{"compound": "PtCuAgS2", "space_group": "Cmc21", "method": "r²SCAN+rVV10", "ρ_calc [g/cm3]": 8.42, "formation energy ΔE_cp relative to the most competing phases [meV/atom]": 89, "cohesive energy of the solid [eV/atom]": 4.15}
{"compound": "Ag18Au4Cd16Zn11S10", "space_group": "P-4m2", "method": "r²SCAN+rVV10", "ρ_calc [g/cm3]": 8.36, "formation energy ΔE_cp relative to the most competing phases [meV/atom]": 54, "cohesive energy of the solid [eV/atom]": 2.77, "density of states at the Fermi level [per eV per atom]": 0.16}
{"compound": "Ba3MgTe4", "space_group": "P63/mmc", "method": "r²SCAN", "ρ_calc [g/cm3]": 5.06, "formation energy ΔE_cp relative to the most competing phases [meV/atom]": 123, "cohesive energy of the solid [eV/atom]": 3.85}
{"compound": "Mo3Cr2N6", "space_group": "Cm", "method": "r²SCAN", "ρ_calc [g/cm3]": 7.19, "formation energy ΔE_cp relative to the most competing phases [meV/atom]": -58, "cohesive energy of the solid [eV/atom]": 5.51}
{"compound": "Mn2LaCa3Ge2O12", "space_group": "P-1", "method": "r²SCAN", "ρ_calc [g/cm3]": 5.41, "formation energy ΔE_cp relative to the most competing phases [meV/atom]": 56, "cohesive energy of the solid [eV/atom]": 5.56, "density of states at the Fermi level [per eV per atom]": 0.07}
{"compound": "MoNb2O6", "space_group": "P21/m", "method": "r²SCAN", "ρ_calc [g/cm3]": 6.19, "formation energy ΔE_cp relative to the most competing phases [meV/atom]": 15, "cohesive energy of the solid [eV/atom]": 6.53}
{"compound": "AuCu5Li6As2OCl2", "space_group": "P4/mmm", "method": "SCAN", "ρ_calc [g/cm3]": 5.52, "density of states at the Fermi level [per eV per atom]": 0.20}
{"compound": "Cd4AsPI2", "space_group": "I-42m", "method": "r²SCAN+rVV10", "ρ_calc [g/cm3]": 5.22, "formation energy ΔE_cp relative to the most competing phases [meV/atom]": 36, "cohesive energy of the solid [eV/atom]": 2.18}